Simulation summary

PBEsol gives Lu replacing Sc in LiScAuAl (F-43m) (1/8 substitution) a substitution energy of 0.2 eV.

vdW-DF3-opt2 predicts that a (001) thin film of Au3Cu2 (~13 Å slab cut parallel to {111} of the tetragonal parent structure, with Pd occupying the outermost Au sites) has a density of states within about 0.2 eV of the Fermi level of 0.316 states/eV per atom.

PBEsol gives a neutral Sc vacancy (site 1 of 3) in Y3Sc5N8 (C2/m) (32-atom cell) (remark: doubtful: the moment doesn't fit the electron count, so bands are partly filled on this k-mesh) a net spin moment of the cell of 1.342 μB and a largest spin moment on one atom of 0.257 μB.

PBEsol predicts that the (101) surface of SmCo2Si2 (I4/mmm) (3.6 Å film) has a density of states within about 0.2 eV of the Fermi level of 2.448 states/eV per atom, a spin polarisation near the Fermi level of 67.98 % and a largest spin moment on one atom of 5.596 μB.

BEEF-vdW gives a (001) slab of Li3Ba2TaN4 (C2/c) (19.2 Å thick) (remark: doubtful: it includes the strain energy of another functional's geometry) a surface energy of 0.9 J/m2.

PBEsol predicts that a neutral Cu vacancy in Ba2CuBiO6 (I4/mmm) (40-site supercell) (remark: doubtful) has a net spin moment of the cell of 0.482 μB and a largest spin moment on one atom of 0.081 μB.

PBEsol predicts that a (001) slab of CaCuO2 (Cmcm) (3.8 Å thick) has an ionization energy of 4.6 eV.

HSE06 predicts that ordered Mg0.5Zn0.375Cd0.125Te (C2) has a volume of 32 Å³/atom.

HSE06 gives Au substituting for In in InTe (Fm-3m) (1 in 16) a substitution energy of 0.5 eV.

PBEsol gives F replacing O in RaBiO2I (C2/c) (1/12 substitution) a substitution energy of 0.0 eV.

PBEsol predicts that a (010) slab of Hf2CuGe (P21/m) (7.5 Å thick) has a work function of 3.8 eV.

r2SCAN gives a neutral Ru vacancy (next to 8 Al, 2 Co and 4 Ru) in NbRu3Co2Al4 (P4mm) (40-site supercell) a density of states within about 0.4 eV of the Fermi level of 0.517 states/eV per atom.

SevenNet-0+D3(BJ) (machine-learned potential) gives Y2Se3 (yttrium(III) selenide) (C2/c) (remark: without LO-TO splitting) a top optical phonon of 206 cm-1.

LDA gives a (010) slab of YIr2B2 (Fddd) (6.9 Å thick) (remark: doubtful: it includes the strain energy of another functional's geometry) a surface energy of 2.4 J/m2.

HSE06 gives Te replacing Sb (site 2 of 2) in ordered Rb1.5K0.5AgSb (Pm) (1/8 substitution) a calculated widest gap near the Fermi level of 1.130 eV and a largest spin moment on one atom of 0.050 μB.

PBEsol gives Y substituting for Pd in VPd3 (Pm-3m) (1 in 24) a density of states within about 0.4 eV of the Fermi level of 1.030 states/eV per atom, a spin polarisation near the Fermi level of 71.37 % and a largest spin moment on one atom of 1.574 μB.